DFT results

Calculations on HBr/NiSi(010), clean surface, Pnma setting (b shortest) (molecular adsorption, coverage 0.89 nm⁻²) with r²SCAN+rVV10 (remark: the thin slab distorts; the surface is metastable, as it has a lower form; at best metastable, as a reacted form is lower in r2SCAN+rVV10) yield a shortest Br-Ni bond length between adsorbate and surface of 2.58 Å and a largest change in d(Br–H) from the free to the adsorbed molecule of 0.016 Å.